First-principles data

Al2ScLaO6 [P-3m1] (+1.5% uniaxial strain along [11-20], other dimensions held) was studied in GGA-PBEsol, where its strong-absorption onset (α = 10 μm⁻¹) equals 4.198 eV, its 589 nm reflectivity equals 13.35 %, its index of refraction n for 589 nm light equals 2.151, its k at 589 nm equals 0.000, its index of refraction n for 193 nm light equals 2.327 and its k at 193 nm equals 1.085.
Within GGA-PBEsol, Hf2CTe [P6_3/mmc] is found to have a lowest zone-centre optic mode frequency (negative when imaginary) of 67.86 cm^-1.
AlLiNiSc [F-43m] was studied in r2SCAN meta-GGA, where its atomic volume equals 14.5 Å^3/atom.
Al3Co2W3 [P-62m] (+2.4% biaxial strain in the (11-20) plane, other dimensions held) was studied in MACE-MPA-0 (machine-learned potential), where its ΔE vs. the undeformed cell equals 21.39 meV/atom and its direction-averaged in-plane stress σ_ip (positive for tension) equals 9.411 GPa.
Within r2SCAN meta-GGA, Mo2Zr [Fd-3m] (on the lattice of ZrCo2) is found to have a lowest zone-centre optic mode frequency (negative when imaginary) of 147.9 cm^-1.
Ru2PtNiN [P4/mmm] (at 10 GPa) was studied in TM, where its theoretical bandgap equals 0.00 eV.
CrW2ZrC4 [R3m] was studied in PBEsol+DMFT, where its largest persistent d-electron local moment in the paramagnet equals 1.404 μB, its max. d-shell μ_inst equals 2.302 μB and its quasiparticle mass renormalization equals 2.402.
ZnCdMnNbO6 [P1] (no spin) was studied in GGA-PBEsol, where its E − E_FM (FM-initialized reference) equals 987.5 meV per Mn atom.
SnCuIn2 [Fm-3m] (at 4 GPa) was studied in HSE06 hybrid DFT, where its theoretical bandgap equals 0.00 eV.
Ni3Hf4 [P6/mmm] was studied in MACE-MPA-0 (machine-learned potential), where its bulk modulus B equals 136 GPa.
Within r2SCAN meta-GGA, Ru3NiAl4 [Cmmm] (-0.8% uniaxial strain along [001]) is found to have a length of lattice vector a of 5.885 angstrom, a cell parameter along the b axis of 11.77 angstrom, a lattice constant c of 2.977 angstrom, a D_calc of 7.569 g/cm3, an average nearest-neighbor distance ⟨d_NN⟩ of 2.537 angstrom and a distance from nickel to the closest atom in its first coordination shell of 2.569 angstrom.
Within HSE12, LaMnSiN [P4/nmm] (spins alternating (001) planes) is found to have a density of states N(E) averaged over approximately E_F ± 0.4 eV of 0.283 states/eV per atom and a largest atomic spin magnetic moment of 3.381 μB.
Within GGA-PBEsol, CoMn [Pm-3m] (+1.5% uniaxial strain along [001]) is found to have a D_calc of 8.491 g/cm3, an average nearest-neighbor distance ⟨d_NN⟩ of 2.437 angstrom, a distance from cobalt to the closest atom in its first coordination shell of 2.437 angstrom, a first-shell Co bond distance (max.) of 2.437 angstrom and a strain averaged over the two transverse directions of -0.495 %.
TaSnTiS6 [R3] (+1.6% biaxial strain in the (0001) plane, other dimensions held) was studied in PBEsol+DMFT, where its largest persistent d-electron local moment in the paramagnet equals 0.046 μB, its max. d-shell μ_inst equals 1.449 μB and its quasiparticle mass renormalization equals 1.051.
Within r2SCAN meta-GGA, CrMoW2N4 [P-6m2] is found to have an atomic volume of 9.6 Å^3/atom.
Within PET-OMAD-S (machine-learned potential), Sn2InPd3 [P6_3/mmc] is found to have an isotropic shear modulus μ (Hill approximation) of 37.68 GPa, a VRH Young's modulus of 101.5 GPa, a maximum phonon frequency at Γ (simulation cell) of 250.9 cm^-1, an energy relative to the P6/mmm ordering with 60% unlike pairs of 38.24 meV/atom, a Poisson's ratio (Voigt–Reuss–Hill average) of 0.347 and a speed of sound (longitudinal, polycrystalline) of 4.157 km s⁻¹.